copper germanium telluride [Cmc2$_1$] | MACE-MPA-0 (machine-learned potential) | Voigt–Reuss–Hill shear modulus: 16.07 GPa | VRH Young's modulus: 42.90 GPa | highest phonon frequency at q = 0 for the cell used in the calculation: 195.3 cm-1 | Poisson's ratio (Hill): 0.335 | longitudinal wave speed c$_L$ in a polycrystal: 3.340 km/s | shear sound speed (polycrystalline): 1.664 km/s
Ti6CN2O3 [C2/m] | MACE-MPA-0 (machine-learned potential) | Voigt–Reuss–Hill shear modulus: 104.3 GPa | VRH Young's modulus: 268.8 GPa | Poisson's ratio (Hill): 0.288 | longitudinal wave speed c$_L$ in a polycrystal: 8.172 km/s | shear sound speed (polycrystalline): 4.457 km/s | Θ$_D$ (elastic): 689.5 K
Z-phase TaCrN [P4/nmm] | MACE-MPA-0 (machine-learned potential) | Voigt–Reuss–Hill shear modulus: 122.6 GPa | VRH Young's modulus: 319.1 GPa | elastic constant C$_{11}$: 502.0 GPa | elastic constant C$_{12}$: 231.5 GPa | elastic constant C$_{13}$: 168.1 GPa | elastic constant C$_{33}$: 340.2 GPa
HfZrNi$_2$Au [Cmmm] | PET-OMat-S (machine-learned potential) | Voigt–Reuss–Hill shear modulus: 58.48 GPa | VRH Young's modulus: 155.9 GPa | highest phonon frequency at q = 0 for the cell used in the calculation: 256.1 cm-1 | mixing energy relative to Hf$_2$Ni$_2$Au and Zr$_2$Ni$_2$Au in the P4/mbm structure: 1.703 meV per atom | Poisson's ratio (Hill): 0.333 | longitudinal wave speed c$_L$ in a polycrystal: 4.434 km/s
ordered EuMg$_2$Si$_{0.5}$Ge$_{1.5}$ [Amm2] | PET-OMat-S (machine-learned potential) | Voigt–Reuss–Hill shear modulus: 28.99 GPa | VRH Young's modulus: 72.77 GPa | highest phonon frequency at q = 0 for the cell used in the calculation: 321.6 cm-1 | mixing energy relative to EuMg$_2$Ge$_2$ and EuMg$_2$Si$_2$ in the I4/mmm structure: 1.291 meV per atom | Poisson's ratio (Hill): 0.255 | longitudinal wave speed c$_L$ in a polycrystal: 4.301 km/s
CdHg$_2$S$_3$ [Cc] | MACE-MPA-0+D3(BJ) (machine-learned potential) | Voigt–Reuss–Hill shear modulus: 12.83 GPa | VRH Young's modulus: 35.76 GPa | highest phonon frequency at q = 0 for the cell used in the calculation: 280.4 cm-1 | Poisson's ratio (Hill): 0.394 | longitudinal wave speed c$_L$ in a polycrystal: 3.349 km/s | shear sound speed (polycrystalline): 1.401 km/s
ordered PbSn$_2$S$_{1.5}$Se$_{1.5}$ [P2/m] | PET-OMat-S (machine-learned potential) | Voigt–Reuss–Hill shear modulus: 23.61 GPa | VRH Young's modulus: 60.96 GPa | Poisson's ratio (Hill): 0.291 | longitudinal wave speed c$_L$ in a polycrystal: 3.580 km/s | shear sound speed (polycrystalline): 1.944 km/s | Θ$_D$ (elastic): 215.1 K
HfRuCoAl [F-43m] | PBEsol | Voigt–Reuss–Hill shear modulus: 108.0 GPa | VRH Young's modulus: 275.3 GPa | elastic constant C$_{11}$: 357.1 GPa | elastic constant C$_{12}$: 126.9 GPa | elastic constant C$_{44}$: 103.5 GPa | Poisson's ratio (Hill): 0.275